Within r²SCAN ΔSCF on r²SCAN+rVV10 geometries, an N atom (in C16H40N4Ta; bonded to 2 C and Ta; one of 2 alike) of reacted Ta(NtBu)(NEt2)3 (turned into C16H40N4Ta (with H from the slab, on O)) on hydroxylated monoclinic HfO2(-111) surface (2.3 terminal OH/nm², 2.3 bridging OH/nm²) (surface coverage 0.57 nm⁻²) (remark: its lab check passed, but had no case like this; other products may be lower) is found to have a N 1s core-level binding energy (CLBE, from the surface's pre-adsorption vacuum level, aligned to one measured peak) of 402.58 eV.
Within r²SCAN ΔSCF on r²SCAN+rVV10 geometries, an N atom (in C6H18N3Zr; bonded to 2 C and Zr; one of 2 alike) of reacted Zr(NMe2)4 (split into C6H18FN3Zr (with F from the slab, on O and Si) and C2H6N (on Si)) on fluorine-terminated (101) surface of α-cristobalite SiO2 with 4.9 F atoms/nm² (surface coverage 0.61 nm⁻²) (remark: its lab check passed, but had no case like this; other products may be lower) is found to have a N 1s core-level binding energy (CLBE, from the surface's pre-adsorption vacuum level, aligned to one measured peak) of 404.14 eV.